DFT results

* Fd-3m ZnAl2O4(111)/P6_3/mmc MgMoN2(0001): r2SCAN+rVV10 work of separation 4.39 J/m², interface dipole 1.19 eV